Cmme Pb2OClF(010) on P4/nmm Ba2OTe(001) by r2SCAN+rVV10 with HSE06 band edges → valence-band offset (Pb2OClF minus Ba2OTe) -2.57 eV, conduction-band offset (Pb2OClF minus Ba2OTe) -1.65 eV
Pm-3m Sc3InN(110) on Cc Cu2GeSe3(010) by r2SCAN+rVV10 with HSE06 band edges (remark: this method failed a lab check: a barrier's change between two metals on one substrate) → Schottky barrier height for electrons 0.227 eV, Schottky barrier height for holes 0.256 eV
cubic Pt(100) deposited on cubic Lu2O3(110), lattice match 3 by r2SCAN+rVV10 with HSE06 band edges (remark: this method failed a lab check: a barrier's change between two metals on one substrate) → Schottky barrier height for electrons 3.19 eV, Schottky barrier height for holes 2.52 eV
Pm-3m PrCd(110) on P3121 BeF2(10-11) by r2SCAN+rVV10 → minimum atom–atom distance between film and substrate 2.52 Å, dipole-induced potential shift at the interface 0.431 eV
tetragonal CuGaSe2(101) with a cubic PbS(110) overlayer by r2SCAN+rVV10 → work of separation 0.653 J/m2, minimum atom–atom distance between film and substrate 2.28 Å, dipole-induced potential shift at the interface -1.08 eV
SnO/HfNCl bilayer by HSE06 with r2SCAN's spin-orbit shift → calculated bandgap of HfNCl 3.37 eV, calculated bandgap of SnO 3.96 eV
Ba2CaP2 [Cmcm, No. 63] by HSE → minimum vertical separation between the two lowest conduction bands near the CBM (HSE06, up to 5 eV) 0.26 eV
cubic FeNi3(110) with a tetragonal MnIr(110) overlayer by r2SCAN+rVV10 → work of separation 4.40 J/m2, minimum atom–atom distance between film and substrate 2.25 Å, contact potential difference (CPD) 0.494 eV
rhombohedral CuCrO2(1-102)/tetragonal BaO2(001) by r2SCAN+rVV10 with HSE06 band edges → valence-band offset (CuCrO2 minus BaO2) 0.863 eV, conduction-band offset (CuCrO2 minus BaO2) 0.267 eV
monoclinic Ni3Sn4(001) with a tetragonal In(101) overlayer, lattice match 2 by r2SCAN+rVV10 → work of separation 1.46 J/m2, minimum atom–atom distance between film and substrate 2.69 Å, contact potential difference (CPD) -0.422 eV
hexagonal Mg3BN3(10-10) with a rhombohedral CaCN2(01-12) overlayer by r2SCAN+rVV10 → work of separation 1.35 J/m2, minimum atom–atom distance between film and substrate 2.09 Å, dipole-induced potential shift at the interface 0.181 eV
tetragonal YPO4(110) with a hexagonal Hf(10-11) overlayer by r2SCAN+rVV10 → minimum atom–atom distance between film and substrate 2.13 Å, dipole-induced potential shift at the interface 0.634 eV
tetragonal ZrSiSe(001) with a cubic ThSe(100) overlayer by r2SCAN+rVV10 → work of separation 0.706 J/m2, minimum atom–atom distance between film and substrate 3.00 Å, contact potential difference (CPD) -2.00 eV
In0.3125Al0.375Ga0.3125As/In0.125Ga0.875As0.25P0.75 heterostructure (substrate: In0.125Al0.875As(001)) by HSE06 + SOC → conduction-band offset (In0.125Ga0.875As0.25P0.75 minus In0.3125Al0.375Ga0.3125As) 0.166 eV, valence-band offset (In0.3125Al0.375Ga0.3125As minus In0.125Ga0.875As0.25P0.75) 0.0250 eV, calculated bandgap of In0.3125Al0.375Ga0.3125As 1.41 eV, calculated bandgap of In0.125Ga0.875As0.25P0.75 1.61 eV
TiW4(110) surface [C2/m, No. 12] by r²SCAN → surface energy σ 3.5 J/m2
P42/nmc ZrO2(101) on I41/a CaZnF4(112), fit 2 by r2SCAN+rVV10 with HSE06 band edges → valence-band offset (ZrO2 minus CaZnF4) 1.92 eV, conduction-band offset (ZrO2 minus CaZnF4) -0.215 eV
P-31m Ta2N(0001) on R-3c LaAlO3(0001) by r2SCAN+rVV10 → minimum atom–atom distance between film and substrate 1.97 Å
cubic InSb(111)A with a cubic LaNi2(111) overlayer by r2SCAN+rVV10 → minimum atom–atom distance between film and substrate 2.46 Å, dipole-induced potential shift at the interface -1.24 eV
orthorhombic Ru5Si3(010) with a W(110) (Im-3m) overlayer, lattice match 2 by r2SCAN+rVV10 → work of separation 5.05 J/m2, minimum atom–atom distance between film and substrate 2.39 Å, contact potential difference (CPD) 0.320 eV
cubic BaSe(100)/cubic SrTe(100) by r2SCAN+rVV10 with HSE06 band edges → valence-band offset (BaSe minus SrTe) -0.869 eV, conduction-band offset (BaSe minus SrTe) -0.400 eV
Na(110) on top of orthorhombic perovskite-structured NaTaO3(120) by r2SCAN+rVV10 (remark: this method failed a lab check: a work of adhesion's change between two substrates) → work of separation 0.640 J/m2, work of adhesion (limited to the metal's work of cohesion) 0.526 J/m2, equilibrium contact angle 0 degrees
tetragonal Ba3SiO5(001) with a cubic SrO(100) overlayer by r2SCAN+rVV10 → work of separation 0.586 J/m2, minimum atom–atom distance between film and substrate 2.42 Å, dipole-induced potential shift at the interface 0.567 eV
CdSeTe (Te fraction 0.375)/MgSe heterostructure (substrate: ZnTe(001)) by HSE06 + SOC → conduction-band offset (MgSe minus CdSe0.625Te0.375) 1.05 eV, valence-band offset (CdSe0.625Te0.375 minus MgSe) 1.27 eV, calculated bandgap of CdSe0.625Te0.375 1.07 eV, calculated bandgap of MgSe 3.39 eV
cubic CoSi2(111) deposited on orthorhombic ScAlN2(110) [wurtzite (10-10)] by r2SCAN+rVV10 with HSE06 band edges (remark: this method failed a lab check: a barrier's change between two metals on one substrate) → Schottky barrier height for electrons 1.44 eV, Schottky barrier height for holes 2.77 eV
cubic Ag(111) deposited on rhombohedral Cr2O3(0001) by r2SCAN+rVV10 with HSE06 band edges (remark: this method failed a lab check: a barrier's change between two metals on one substrate) → Schottky barrier height for electrons 1.88 eV, Schottky barrier height for holes 2.67 eV
Cd0.5625Mg0.4375Se/MgS on MgS0.375Se0.625(001) by HSE06 + SOC → conduction-band offset (MgS minus Cd0.5625Mg0.4375Se) 1.00 eV, valence-band offset (Cd0.5625Mg0.4375Se minus MgS) 1.16 eV, calculated bandgap of Cd0.5625Mg0.4375Se 2.17 eV, calculated bandgap of MgS 4.33 eV
orthorhombic GaO2H(100) with a cubic Cu(110) overlayer by r2SCAN+rVV10 (remark: this method failed a lab check: work of separation) → work of separation 0.735 J/m2
tetragonal CuAlS2(101) with a hexagonal Hf(10-11) overlayer by r2SCAN+rVV10 → minimum atom–atom distance between film and substrate 2.55 Å, dipole-induced potential shift at the interface -0.333 eV
cubic Au(100) deposited on orthorhombic Ba5Sb4(100) by r2SCAN+rVV10 with HSE06 band edges (remark: this method failed a lab check: a barrier's change between two metals on one substrate) → Schottky barrier height for electrons 0.204 eV, Schottky barrier height for holes 0.510 eV
orthorhombic Cu3Al(100) deposited on tetragonal HgCdTe2(100) [zincblende (110)] by r2SCAN+rVV10 with HSE06 band edges (remark: this method failed a lab check: a barrier's change between two metals on one substrate) → Schottky barrier height for electrons -0.414 eV, Schottky barrier height for holes 0.847 eV
tetragonal Zn3P2(100)/cubic Si(110), lattice match 3 by r2SCAN+rVV10 with HSE06 band edges → valence-band offset (Zn3P2 minus Si) 0.00927 eV, conduction-band offset (Zn3P2 minus Si) 0.0649 eV
Mo0.25W0.75Te2/WS2 bilayer by r2SCAN+rVV10 with HSE06 band edges (remark: this method failed a lab check: barrier for holes) → valence-band offset (WS2 minus Mo0.25W0.75Te2) -1.01 eV